DFT results

According to r2SCAN+rVV10, K2AmCl6 (space group P21/c, #14) has a magnetic moment of 0.56 Bohr magnetons per atom.
At the DFT (r2SCAN) level, CaLa3Y3 (space group P-1, #2) shows a magnetic moment of 0.00 Bohr magnetons per atom.